First-principles data

Task: estimate the r²SCAN+SOC result for Lu substituting for Ra in Ra2SrPtO6 [Fm-3m] (1 in 8).
Answer: density of states within about 0.4 eV of the Fermi energy 0.531 states/eV per atom

Q: What does r²SCAN give for the (100) surface of Ti2BN [Cmcm] (4.7 Å film)?
A: The γ_surf is 3.15 J/m².

Task: estimate the mBEEF result for a Sn substitutional on In in tetragonal lithium cadmium indium telluride (LiCd2InTe4) [#121] (1 of 4 replaced) (remark: doubtful: it includes the strain energy of another functional's geometry).
Answer: energy of substitution 1.15 eV

Task: estimate the r²SCAN result for the (11-20) surface plane of rhombohedral lanthanum zinc platinum oxide (La2ZnPtO6) [#148] (11.4-Å-thick slab).
Answer: CBM depth below vacuum 4.70 eV